Simulation summary

We ran DFT (r2SCAN) on the (110) surface of AuInSb (F-43m) (7.1 Å film) and found that its γ_surf is 0.35 J/m2.

We ran DFT (r2SCAN) on Mg₅Au₃ (I4/mcm, No. 140) and found that its volume per atom is 18.7 Å³ per atom.